{"formula": "Tl2ClI", "sg": "Amm2", "case": "sheet, 3 layers", "xc": "GLLB-SC", "calculated band gap [eV]": 2.7}